{"compound": "orthorhombic CrCo2 intermetallic", "space_group": "Cmcm, orthorhombic", "system": "(001) surface, t_film = 9.8 Å", "method": "r2SCAN meta-GGA", "remark": "doubtful", "γ_surf [J/m²]": 2.02}
{"compound": "monoclinic tin tantalum oxide SnTaO3 (100)", "space_group": "C2, monoclinic", "system": "t_film = 5.2 Å", "method": "HSE06 hybrid DFT", "remark": "doubtful: it includes the strain energy of another functional's geometry", "γ_surf [J/m²]": 0.59}
{"compound": "tetragonal LaScPd2 intermetallic", "space_group": "P4/mmm, tetragonal", "system": "(110) surface, t_film = 4.8 Å", "method": "DFT-LDA", "remark": "doubtful: it includes the strain energy of another functional's geometry", "γ_surf [J/m²]": 1.02}
{"compound": "Ca3PdIn3Sn2", "space_group": "P-62m", "system": "(10-10) surface, 13.1 Å film", "method": "BEEF-vdW", "remark": "doubtful: it includes the strain energy of another functional's geometry", "γ_surf [J/m²]": 0.66}
{"compound": "monoclinic mercury thallium tin iodide HgTl2SnI4 (010)", "space_group": "C2/m, monoclinic", "system": "t_film = 9.3 Å", "method": "DFT (PBEsol)", "γ_surf [J/m²]": 0.16}
{"compound": "tetragonal calcium rhodium nickel silicide CaRhNiSi2 (100)", "space_group": "I-4m2, tetragonal", "system": "t_film = 4.0 Å", "method": "MS-B86bl", "remark": "doubtful: it includes the strain energy of another functional's geometry", "γ_surf [J/m²]": 1.48}
{"compound": "tetragonal Sn4GeSe5 (100)", "space_group": "I4, tetragonal", "system": "t_film = 13.9 Å", "method": "MACE-MPA-0 (machine-learned potential)", "γ_surf [J/m²]": 0.16}
{"compound": "rhombohedral calcium hafnium oxide (CaHfO3)", "space_group": "R-3, rhombohedral", "system": "(0001) surface, t_film = 10.1 Å", "method": "SevenNet-l3i5+D3(BJ) (machine-learned potential)", "γ_surf [J/m²]": 1.06}
{"compound": "orthorhombic Ti2Co7 intermetallic", "space_group": "Fmmm, orthorhombic", "system": "(001) surface, t_film = 17.4 Å", "method": "EAM (force field)", "γ_surf [J/m²]": 1.67}
{"compound": "YB2C2", "space_group": "I4/mcm", "system": "(101) surface, 10.6 Å film", "method": "r2SCAN meta-GGA", "γ_surf [J/m²]": 1.76}
{"compound": "Mg2Ni3As", "space_group": "P63/mmc", "system": "(10-10) surface, 4.3 Å film", "method": "HSEsol", "remark": "doubtful: it includes the strain energy of another functional's geometry", "γ_surf [J/m²]": 1.68}
{"compound": "tetragonal Ag2ZnIn intermetallic", "space_group": "I4/mmm, tetragonal", "system": "(100) surface, t_film = 6.2 Å", "method": "DFT (PBEsol)", "γ_surf [J/m²]": 0.93}